Compound	Symmetry	Case	Theory	Remark	Result	expt.
HfTiSi2	P21/m	Zr substituting for Hf, under +3% of biaxial strain in the (100) plane (on the ordered crystal's own axes), 25% Zr	GGA-PBE	-	a 5.072 Å; b lattice parameter 3.830 Å; lattice constant c 6.963 Å; avg. dopant–NN distance (7 neighbors) 2.762 Å; change in average atomic volume 0.299 %	-
Cs2PdC2	P-3m1	(11-20) surface, 8.6 Å film	GGA-PBE	-	computed bandgap 0.81 eV	-
willemite-II Si<sub>3</sub>N<sub>4</sub>	-	carbon on the nitrogen site, 1 of 16 replaced	PBE+D3	-	largest local magnetic moment (spin contribution) 0.787 Bohr magnetons	-
α-Ga<sub>2</sub>O<sub>3</sub>	R-3c	-	HSE06@PBE	-	computed minimum direct band gap 4.610 eV	smallest direct gap = 5.3 eV (α (corundum))
rhombohedral BiAgSe<sub>2</sub>	-	neutral bismuth vacancy defect, 28-atom supercell, elemental reference states	BLYP	doubtful: it includes the strain energy of another functional's geometry	formation enthalpy 0.77 eV	-
wurtzite MgO	-	(10-10) face, thickness t = 17.2 Å	r²SCAN	-	E<sub>vac</sub> − E<sub>CBM</sub> 2.14 eV	MgO (Fm-3m): electron affinity = 1 eV
CuSnO2	P4mm	sheet, 1 layer	rev-vdW-DF2	doubtful	work function Φ 5.27 eV	-
Ni<sub>2</sub>LaSi	R-3m	(11-20) face, thickness t = 8.0 Å	GGA-PBEsol	-	work function Φ 3.79 eV	-